Simulation summary

Q: What does PET-OMAD-S (machine-learned potential) give for Zr$_{5}$SnN$_{8}$ [F$\bar{4}$3m] (remark: without LO-TO splitting)?
A: The highest Γ-point phonon frequency is 763 cm⁻¹.

Q: What does PBEsol give for K$_{2}$Te$_{5}$ [C2/m]?
A: The modulus of rigidity (Hill average) is 8.52 GPa, the VRH Young's modulus is 22.47 GPa, the VRH Poisson's ratio is 0.318, the longitudinal wave speed c$_{L}$ in a polycrystal is 2.601 km s⁻¹, the S-wave velocity of the polycrystalline material is 1.343 km s⁻¹ and the elastic Debye temperature θ$_{D}$ is 135.7 K.

Task: estimate the PET-MAD-S 1.6 (machine-learned potential) result for Hg$_{3}$SnPb$_{2}$As$_{3}$Sb$_{3}$ [Cm].
Answer: cell volume per atom 32.5 Å³/atom

Task: estimate the vdW-DF3-opt1 result for Cs$_{3}$TaO$_{2}$S$_{2}$ [Imm2].
Answer: calculated E$_{g}$ (direct) 2.885 eV

Q: What does r2SCAN give for PbWS$_{2}$Se$_{2}$ [C2/m]?
A: The density of states within about 0.2 eV of the Fermi energy is 0.383 states/eV per atom.

Q: What does HSE06+D3 give for rhombohedral indium(II) selenide (ε$_{biax}$ = -2.4% in the (10$\bar{1}$0) plane)?
A: The strain perpendicular to the (10$\bar{1}$0) plane is 1.091 %.

Task: estimate the r2SCAN result for Nb$_{5}$Ag$_{3}$ [C2/m].
Answer: density of states within about 0.2 eV of the Fermi energy 0.802 states/eV per atom

Q: What does PBEsol give for LaLuSc$_{2}$Se$_{6}$ [P3m1] (-3% [1$\bar{1}$00] uniaxial strain) (remark: doubtful)?
A: The electron effective mass m* is 0.52 mₑ.